| Crystal | Symmetry | Case | Theory | Remark | Result |
|---|---|---|---|---|---|
| 2H-MoS2 (P63/mmc) with Cl on 2.08% of the S sites (7.7×10²⁰ cm⁻³) | - | bulk layered crystal, periodic array of neutral dopants, at the undoped r2SCAN+rVV10 lattice, site symmetry m, no spin-orbit coupling | r2SCAN on r2SCAN+rVV10 geometries | not checked against measurements; another form is close in energy, and other methods may prefer it | shift on doping of the fourth-lowest level into which the conduction band edge splits (majority spin) 0.021 eV; spectral weight of the fourth-lowest level into which the conduction band edge splits (majority spin) 17 % |
| a single Ta adatom on Au(111) under 3% of biaxial compression | - | - | transition-state theory on PBEsol | not checked against measurements; the adatom is metastable, as it's lower once it enters or rearranges the surface; functionals disagree on its spin; the prefactor is assumed, and may be tenfold off | atomic exchange rate per path, adatom with surface atom, at 25 °C 2.5e+08 s⁻¹; atomic exchange rate per path, adatom with surface atom, at 100 °C 2.4e+09 s⁻¹; atomic exchange rate per path, adatom with surface atom, at 250 °C 3.4e+10 s⁻¹; atomic exchange rate per path, adatom with surface atom, at 400 °C 1.6e+11 s⁻¹ |
| cubic Pt (platinum) | Fm3̄m, #225 | Ir_Pt at the 60° 1/2⟨110⟩ dislocation, 1/2⟨110⟩(111) slip system, dislocation line along ⟨110⟩, one defect every 8.3 Å along the dislocation | RPBE on PBEsol geometries | the same calculation in r2SCAN missed its lab check in other metals; only the best place tried, as it's hardly bound or is repelled | binding energy to the dislocation (positive = attractive) 0.02 eV |
| an extra Pb atom in hydrogenated amorphous silicon nitride (SiN:H) with 20% H | - | mean over cells' lowest sites | r2SCAN+rVV10 on r2SCAN geometries | not checked against measurements; the glass is a bond-switching model; the guest binds to a flaw of the glass in some cells | (2+/0) CTL above the VBM 1.66 eV |
| diffusive transport of chlorine along the Σ3[11̄0](112) symmetric tilt GB in tungsten (bcc) | - | - | RPBE | the same calculation in r2SCAN missed its lab check; metastable, as the host can rebuild around the defect | Cl interstitial(cy) migration barrier along [11̄0] 1.43 eV; Cl interstitial(cy) migration barrier along [111̄] 1.26 eV |
| SiH₂I adsorbed on the O-precovered (12.9 nm⁻²), Si-terminated (112) surface of tetragonal WSi₂ | - | surface cell area 1.24 nm² | rev-vdW-DF2 | this method missed its lab check on clean surfaces; the surface itself rearranges; may include a further rebuilding of the surface | formation energy referenced to gas-phase SiH₄, HI and H₂ -1.16 eV |
| F atom at the [11̄00]-axis symmetric tilt grain boundary on the (112̄4) plane of hcp Ru | - | solute on the Ru site 1.0 Å away from the interface plane, boundary area of 0.65 nm² per solute atom | DFT-r2SCAN | this method missed its lab check | segregation energy relative to a substitutional site in bulk Ru (negative = favorable segregation) -1.14 eV |
| a bilayer of ZrSSe (Se-Zr-S from the bottom) on ZrS2 sliding from AbC AcB to AbC BaC stacking | - | sites lettered from the bottom, anions in capitals, strained to a common lattice | rev-vdW-DF2 | not checked against measurements | lattice constant 3.685 Å; change in the electrostatic potential jump, upper minus lower vacuum -134.9 mV; out-of-plane 2D switchable polarisation (magnitude of ΔP_z/2) 0.597 pC/m |
| gaseous MoCl2Br2 | - | name: dibromodichloromolybdenum | binary-encounter-Bethe (BEB) theory on G0W0 levels//ωB97X-D3(BJ) | not checked against measurements | total cross section for ionization by electron impact at 10 eV 0.137 Å²; total cross section for ionization by electron impact at 12 eV 0.700 Å²; total cross section for ionization by electron impact at 15 eV 3.69 Å²; total cross section for ionization by electron impact at 20 eV 8.87 Å²; total cross section for ionization by electron impact at 30 eV 15.1 Å²; total cross section for ionization by electron impact at 50 eV 19.5 Å² |
| β-Si₃N₄(0001) with NH₂ and NH coverages of 6.0 and 6.0 nm⁻² | - | band of the torsion of NH2 bonded to Hf (mixed with the wag of NH2 bonded to Hf; rock of NH2 bonded to Hf; one mode per cell) at the reacting site after the step N-Hf(NH2)(NEtMe)2* + NH3 → N-Hf(NH2)2(NEtMe)* + HNEtMe (earlier: Hf(NEtMe)4 binds at N-H and loses NEtMe as HNEtMe, then NH3 replaces the grafted group's NEtMe with NH2, releasing HNEtMe), cell area 1.5 nm² | r2SCAN+rVV10 | such values missed their lab check in r2SCAN+rVV10; the product may have lower forms; less sure, as it couples to atoms that were held | ν̃_harm 448 cm^-1; harmonic wavenumber ν̃ of the deuterated analogue (D instead of H) 328 cm^-1 |
| Ni bulk crystal | Fm-3m | etch reaction Ni(s) + 4 PF3(g) → Ni(PF3)4(g) | rev-vdW-DF2//r2SCAN+rVV10 | only r2SCAN+rVV10 has a lab check's verdict | energy of the overall reaction per atom removed -1.88 eV |
| gallium zinc oxide (amorphous, 1 Ga per 5 Zn) | - | O atom (bonded to 4 Zn; 2.75 Å from the defect) at interstitial H (charge -1; as H on metal; nearest metals Zn at 1.6 Å, Zn at 1.6 Å, Zn at 2.8 Å, Zn at 2.9 Å and Zn at 3.2 Å) | DFT-r2SCAN | such values missed their lab check; a learned potential made the glass; usually not the lowest form at this charge; includes a lasting rearrangement of the glass | C_Q (e²qQ/h) of ¹⁷O -2.66 MHz; quadrupolar asymmetry 0.30 |
| TiCl₄* + H* → TiCl₃* + HCl* step on Al-terminated Al₃Ti(110) bearing a H precoverage of 17.1 atoms per nm² | - | surface cell area 1.4 nm² | rev-vdW-DF2 | this method missed its lab check on clean surfaces' barriers; an adsorbed state may be short-lived; the barrier may be far too high, as the path may not begin at the reactant's lowest pose; the surface itself rearranges; the layer rearranges into a higher form than its reference, and a lower one may exist; the search may have missed a lower arrangement of the layer | transition-state energy relative to the separately adsorbed reactants 2.35 eV |
| low-density a-InGaZnO₄ model with ρ = 4.75 g·cm⁻³ | - | mean spectrum of 8 random O atoms, pristine, quenched model 6, 1 eV broadening, energies calibrated against the measured ZnO peak | r2SCAN with half a core hole | such values missed their lab check; a learned potential made the glass | O K-edge absorption onset at a cross section of 0.25 Mb 531.49 eV; O K-edge absorption centroid position in the 528–548 eV window 538.71 eV; position of the 1st of 2 absorption peaks at the O K edge 533.9 eV; E_peak (O K-edge XAS, 2nd of 2 peaks) 538.8 eV |
| CH₃CH₂I* → C₂H₅* + I*, Rh(111), 2.5 Me-amd nm⁻² precoverage | - | 1.57 nm² cell, Me-amd: N,N'-dimethylacetamidinate | RPBE//rev-vdW-DF2 | the clean surface's cell may differ in width | difference in gas-referenced transition-state energy between the covered and clean surfaces (covered − clean) 1.09 eV |
| tetragonal TiAl (titanium aluminide) | P4/mmm, #123 | He diffusing interstitially, at the top of the highest barrier on the 3D diffusion pathway, 1 Ti and 2 Al neighboring He | DFT-r2SCAN | run without spin, though r2SCAN would give the crystal moments | nearest He–Ti separation 1.70 Å; nearest He–Al separation 2.05 Å; distance from He to the nearest ideal Ti lattice site 1.38 Å; helium hopping distance 1.65 Å |